formula, space group, case, method, remark, result
•Ge≡O3 defect near the GeO₂/Ge(111) interface, -, at a depth of 5.9 Å in amorphous GeO₂ from interface 2, HISS, one site in one model; the same calculation in HSE06 missed its lab check, (0/-1) charge transition level above the Ge VBM 0.80 eV
aluminum nitride, -, "Ge–Ti complex (Ge_Al–Ti_Al), charge +1, spin 1/2, about Cs symmetry, nucleus: N with 3 Al at 1.87 to 1.90 Å and 1 Ti at 1.95 Å, 1.95 Å from the atom with the most spin, mean of 2 alike", DD-PBE0 on HSE06 geometries, -, ¹⁴N isotropic hyperfine coupling constant -2.69 MHz; dipolar hyperfine coupling T of ¹⁴N (A∥ = A_iso + 2T) 0.44 MHz; ¹⁴N nuclear quadrupole coupling constant -0.89 MHz; Voronoi spin population of the atom 0.001 electrons
hexagonal lanthanum oxide, #164, "Ge–Y complex (Ge_La–Y_La), charge state -3", r²SCAN, -, net atomic charge from Bader analysis for one La atom 4.5 Å from the center of the defect 2.07 e; net atomic charge from Bader analysis for one La atom 4.6 Å from the center of the defect 2.07 e; net atomic charge from Bader analysis for one La atom 4.9 Å from the center of the defect 2.03 e; net atomic charge from Bader analysis for one O atom 4.9 Å from the center of the defect -1.42 e; net atomic charge from Bader analysis for one La atom 5.0 Å from the center of the defect 2.03 e
gaseous SiH3(SiMe3), -, name: (trimethylsilyl)silane, binary-encounter-Bethe (BEB) theory on G0W0 levels//ωB97X-D3(BJ), not checked against measurements, Maxwell-averaged electron ionisation rate coefficient ⟨σv⟩ at T_e = 2 eV 4.2e-16 m³/s; Maxwell-averaged electron ionisation rate coefficient ⟨σv⟩ at T_e = 3 eV 3.7e-15 m³/s; Maxwell-averaged electron ionisation rate coefficient ⟨σv⟩ at T_e = 5 eV 2.5e-14 m³/s; Maxwell-averaged electron ionisation rate coefficient ⟨σv⟩ at T_e = 10 eV 1.3e-13 m³/s
β-Si₃N₄(0001) with NH₂ and NH coverages of 6.0 and 6.0 nm⁻², -, "band of the rock of NH2 bonded to Si (the lower in wavenumber of 2 such; one mode per cell) at the reacting site after the step Ru(chd)(CO)3 → Ru(chd)(CO)2* + CO (chd = 1,3-cyclohexadiene), cell area 1.5 nm²", PBEsol, not checked against measurements; the product may have lower forms, per-cell infrared absorption intensity for light polarized normal to the surface 7.3 km/mol
bare α-Al2O3(0001), -, "Cl atom (in Cl2OW; bonded to W) of reacted WOCl4 (split into Cl2OW (on Al and O) and 2 × Cl (on Al)), coverage 0.73 per nm²", r2SCAN ΔSCF on r2SCAN+rVV10 geometries, "not checked against measurements; other products may be lower; less sure, as electrons probably drifted into a level that the hole pulls down", Cl 2p3/2 binding energy shift relative to Cl bonded to W in gas-phase WOCl₄ -1.66 eV; final-state relaxation contribution to the Cl 2p3/2 chemical shift from chlorine bonded to tungsten in the free WOCl₄ molecule -0.79 eV
AbA/BcB/CaC/AcA/CbC-stacked 5-layer WS₂, -, "sites labeled bottom to top, uppercase for anions and lowercase for cations", rev-vdW-DF2, not checked against measurements; this method probably binds layers somewhat too strongly, layer-layer binding energy per vdW interface 22.63 meV/Å^2
H interstitial in 5:1:6 (In:Ga:Zn) amorphous In-Ga-Zn oxide, -, "average over samples, Fermi energy at the conduction band bottom, with respect to ½H₂", r²SCAN, "a learned potential made the glass; the activation energy is too high, to judge by measurements", "E_f + E_m (lowest formation energy, long-range migration barrier), q = +1 -0.25 eV"
Co segregated to the coincidence interface between Mo(110) and Ru(0001), -, "solute coverage 1 atom per 1.05 nm², 15:16 coincidence cell, 24.7° rotation, Ru strained 3% and 0.9%", r²SCAN, "not checked against measurements; an idealized interface, with no sites tried inside the Ru", "E_seg,min (from a bulk Mo substitutional site, negative if bound) -0.38 eV"
diffusion of the pair of substitutional Zn and a vacancy on Al sites along the coincidence interface of Al3Sc(111) with O-terminated α-quartz SiO2(0001), -, "matched at 3:4 surface cells, rotated by 30°, SiO2 strained by 1.7% and 1.7%", RPBE, the same calculation in r2SCAN missed its lab check; an idealized interface; a lower structure may exist, "ΔE_seg (reference: same defect in bulk Al₃Sc, negative = segregation favored) -2.07 eV"
product complex of the gas-phase ligand exchange SiF4 + Al(N(CH3)2)3 → SiF3N(CH3)2 + Al(N(CH3)2)2F, -, singlet state, ωB97X-D3(BJ), -, r(Al–F) for the bond made in the reaction 1.67 Å; Mayer bond order of the new Al–F bond made by the reaction 1.09
MoI4 adsorbed on Si-terminated tetragonal MoSi2(112) precovered with 6.5 CH3 per nm², -, 1.24 nm² cell, optB88-vdW//rev-vdW-DF2, the same calculation in rev-vdW-DF2 missed its lab check on clean surfaces; the surface itself rearranges; the layer has a lower arrangement that the search missed; may include a further rebuilding of the surface, adsorption energy (negative values indicate binding) -0.68 eV
"clean, distorted cubic TaN(100) surface", -, "surface Ta atom (bonded to 5 N, and to Ga of the adsorbate; 0.7 Å below the adsorbate-free surface's top heavy atom) beside reacted GaCl3 (split into Cl2Ga (on Ta) and Cl (on Ta)), θ = 0.65 nm⁻²", PBEsol ΔSCF on r2SCAN+rVV10 geometries, "its lab check passed, but had no case like this; the thin slab distorts; the surface is metastable, as it has a lower form; the slab is probably too thin, so it may be 0.4 eV off; other products may be lower", Ta 4f7/2 CLS relative to the substrate component -0.37 eV
the aqueous cleavage of the Ge-O bond of GeF3-OSiH3 (a cluster model of SiGe's oxide) by HF with H3O⁺, -, "3 further explicit waters, etchant at 1 mol/L, its parts already together, associative path", r2SCAN-D4/SMD//B3LYP-D4, this method missed its lab check; the vibrations don't confirm a saddle, maximum Gibbs energy rise from the reactants or any minimum to a later transition state at 25 °C 30.6 kJ/mol; log10 of the reaction rate per bond in 1/s from the Eyring equation at 25 °C with the preassociated etchant complex at 1 M 7.4
S on Si's site with added H near the interface of SiO2 on Si0.75Ge0.25(001) strained to Si, -, "located in Si₀.₇₅Ge₀.₂₅, interface 1 at a distance of 3.9 Å", HISS, one site in one model; one charge is only metastable; the same calculation in HSE06 missed its lab check, energy of the 0/-1 transition level relative to the valence-band edge of Si₀.₇₅Ge₀.₂₅ 1.29 eV
TiN(111) where the next N layer is entirely NH, -, "reaction N-H* + WF6 → N-WF5* + HF (first ligand exchange), 0.93 nm² surface cell", RPBE//r2SCAN+rVV10, r2SCAN+rVV10 missed its lab check on barriers; a higher saddle may lie on the way; a lower path may exist, E_a from the adsorbed state 2.31 eV; saddle-point energy relative to the separated reactants 1.78 eV
reaction AlH3(N(CH3)3)* → AlH3* + N(CH3)3* on Al-terminated Al3Ta(110) precovered with 17.2 Al per nm², -, surface cell area 1.4 nm², rev-vdW-DF2, this method missed its lab check on clean surfaces' barriers, "barrier height from the adsorbed reactant to the transition state 0.80 eV; transition-state energy referenced to the vapor-phase reactant 0.02 eV; ΔE_a,app (covered − clean), with gas-phase reference states 1.04 eV"
bare Ir(111), -, "C atom (bonded to O and Co; one of 2 alike) of intact adsorbed dicobalt hexacarbonyl tert-butylacetylene, coverage 0.63 per nm²", RPBE ΔSCF on r2SCAN+rVV10 geometries, "not checked against measurements; partly dissociated, with a bond stretched by over 18%; at best metastable, as a reacted form is lower", "core-level C 1s binding-energy shift (relative to C bonded to O and Co in gaseous CCTBA, a mean over 6 such atoms, after adding the adsorbate-free surface's work function) -1.96 eV"
Si–Ge bond oxidation reaction between SiH(GeH₃)₂-GeH₃ (cluster representation of SiGe) and the aqueous H₂O₂/HCl system, -, "concerted oxidation pathway, 3 extra explicit waters, 1 mol L⁻¹ pre-associated etchant", LC-ωPBE-D3(BJ)/SMD//B3LYP-D4, this method missed its lab check, "free energy of the pre-reaction complex with respect to the isolated reactants at 25 °C 24.6 kJ/mol; G_TS − G_reactants (separated reactants) for forming Si-O and Ge-O, breaking Si-Ge and O-O and transferring 2 H, at 25 °C 160.2 kJ/mol; Gibbs free energy change from the separated reactants to the product complex at 25 °C -392.9 kJ/mol"
the aqueous cleavage of the Si-N bond of Si(NH2)2(OH)-N(SiH3)2 (a cluster model of silicon nitride) by H3PO4 with H3O⁺, -, "3 further explicit waters, etchant at 1 mol/L, its parts already together, associative path", r2SCAN-D4/SMD//B3LYP-D4, this method missed its lab check, "ΔG(TS4) vs. separated reactants (H transfer, 25 °C) -35.7 kJ/mol; G_rel of the 4th intermediate (adduct, 25 °C, separated reactants as reference) -69.7 kJ/mol; relative free energy ΔG of the Si–N bond-breaking transition state TS5 at 25 °C (separated reactants taken as zero) -56.0 kJ/mol; Gibbs free energy change from the separated reactants to the product complex at 25 °C -114.6 kJ/mol"
first transition state in the aqueous cleavage of the Si-F bond of Si(OH)3-F by acid hydrolysis with H3O⁺, -, "no further explicit waters, etchant at 1 mol/L, associative path; at this point: Si-O forms and H transfer", ωB97M-V/SMD//B3LYP-D4, -, Si–F(leaving group) Wiberg bond index 0.62; q_IAO(central Si) 2.03 e; IAO-derived partial atomic charge on the F being displaced -0.59 e; forming-bond Si–O Wiberg index 0.15
zinc-blende GaAs, F-43m, "Te on As's site next to a vacancy of Ga, net spin 2 μB at charge 0 and 1 μB at charge -1", r²SCAN, depends on the cell's size; such values missed their lab check, emission bandwidth at 0 K for hole capture by a center of charge -1 0.08 eV
"hydroxylated bixbyite Y₂O₃(111), OH_br density = 3.1 nm⁻² (br = bridging)", -, "reaction O-H* + O-Y(C5H5)2* → (O)2Y(C5H5)* + CpH (later ligand exchange; following O-H* + YCp3 → O-Y(C5H5)2* + CpH; the grafted Y is bonded to one O and one OH of the surface), 1.94 nm² surface cell", transition-state theory on r2SCAN+rVV10, this method missed its lab check on barriers, log10 of the rate constant in s⁻¹ at 100 °C -10.3; log10 of the rate constant in s⁻¹ at 200 °C -5.5; log10 of the rate constant in s⁻¹ at 300 °C -2.3; log10 of the rate constant in s⁻¹ at 400 °C 0.0
"amorphous multicomponent oxide with In, Ga and Zn cations in a mole ratio of 1:2:1", -, "O atom (bonded to 1 In and 2 Ga; 3.79 Å from the defect) at interstitial H (charge +1; as a hydroxyl; nearest metals Ga at 2.3 Å, Ga at 2.4 Å, In at 2.8 Å, Ga at 2.9 Å and In at 3.0 Å)", r²SCAN, "not checked against measurements; a learned potential made the glass; includes a lasting rearrangement of the glass; without the cell's charged background, about 0.2 eV higher per unit of positive charge; with the core hole its sign may differ", O 1s BE shift (initial state only) vs. mean O BE of the defect-free film -0.27 eV; initial-state ΔBE(O 1s) vs. the same atom without the defect 0.03 eV